Calculated properties

[r2SCAN meta-GGA] interstitial H in amorphous InGaZnO4, charge +1, as a hydroxyl whose O is bonded to In at 2.09 Å, Zn at 2.09 Å, In at 2.27 Å, with the next O 1.67 Å from H (remark: a learned potential made the glass; this method's wavenumbers just missed their lab check): harmonic O-H stretch wavenumber = 3022 cm-1, O-H bond length = 1.001 Å, Bader charge of H = 0.62 e